First-principles data

- BaAgN (space group C2/c, no. 15), under uniaxial strain of +1.2% in the [010] direction: r²SCAN strain energy per atom 0.530 meV per atom, uniaxial stress (+ tensile, − compressive) 0.698 GPa
- SrLaCuS3 (space group Cmcm), -0.8% uniaxial strain along [010]: GGA-PBEsol strain energy per atom 0.262 meV per atom, uniaxial stress (+ tensile, − compressive) -0.399 GPa
- Zr3NiO (space group Cmcm, no. 63), +1% strain along [100], no Poisson relaxation: PET-MAD-S 1.6 (machine-learned potential) strain energy per atom 1.176 meV per atom, uniaxial stress (+ tensile, − compressive) 2.356 GPa
- Zr2PdMn3Al2 (space group P3m1, no. 156), +1.6% (10-10) biaxial strain: r²SCAN (remark: doubtful) strain energy per atom 5.266 meV per atom, average of the two in-plane principal stresses (tension taken as positive) 3.028 GPa
- MoGe2 (space group P6222, no. 180), -1.5% (0001) biaxial strain: GGA-PBEsol strain energy per atom 7.084 meV per atom, average of the two in-plane principal stresses (tension taken as positive) -5.232 GPa
- WS3 (space group Pm-3m, no. 221), under uniaxial strain of +1% in the [111] direction: PET-OMat-S (machine-learned potential) strain energy per atom 0.448 meV per atom, uniaxial stress (+ tensile, − compressive) 0.584 GPa
- ordered Si0.2Ge0.8 (space group R-3m, no. 166), ε_biax = +2% in the (11-20) plane, all other strains zero: r²SCAN strain energy per atom 9.344 meV per atom, average of the two in-plane principal stresses (tension taken as positive) 3.655 GPa
- SrV10O15 (space group Cmce, no. 64), under uniaxial strain of +2% in the [010] direction: MACE-MPA-0 (machine-learned potential) strain energy per atom 2.101 meV per atom, uniaxial stress (+ tensile, − compressive) 3.013 GPa
- ordered Ba0.75Sr0.25NiO2 (space group Imm2, no. 44), +1% strain along [001], no Poisson relaxation: rigid-ion Morse (force field) (remark: doubtful: it relaxed to a cell whose proportions differ from the given one's by over 8%) strain energy per atom 0.499 meV per atom, uniaxial stress (+ tensile, − compressive) 0.945 GPa
- Sc5RhPd4 (space group P4/mmm), +2% biaxial strain in the (100) plane, other dimensions held: GGA-PBEsol (remark: doubtful) strain energy per atom 11.72 meV per atom
- ordered GeSe0.25Te0.75 (space group Cm, no. 8), -3.6% (001) biaxial strain: SG4 strain energy per atom 14.37 meV per atom, average of the two in-plane principal stresses (tension taken as positive) -2.910 GPa
- C10H7N3 (space group P-1, no. 2), +2.4% (010) biaxial strain: rVV10 strain energy per atom 0.806 meV per atom, average of the two in-plane principal stresses (tension taken as positive) 0.520 GPa
- Sr4CrFeO6 (space group C2/m, no. 12), under uniaxial strain of +1.6% in the [001] direction: vdW-DF2 (remark: doubtful) strain energy per atom 0.280 meV per atom, uniaxial stress (+ tensile, − compressive) 0.936 GPa
- C3H5N9 (space group P-1, no. 2), ε_biax = +3% in the (001) plane, all other strains zero: rVV10 strain energy per atom 3.078 meV per atom, average of the two in-plane principal stresses (tension taken as positive) 1.497 GPa
- CeBiTe (space group P4/nmm, no. 129), -3% (100) biaxial strain: MACE-MPA-0 (machine-learned potential) strain energy per atom 13.35 meV per atom, average of the two in-plane principal stresses (tension taken as positive) -2.287 GPa
- hexagonal Na2CO3, -1.5% (0001) biaxial strain: GGA-PBEsol strain energy per atom 2.263 meV per atom, average of the two in-plane principal stresses (tension taken as positive) -2.023 GPa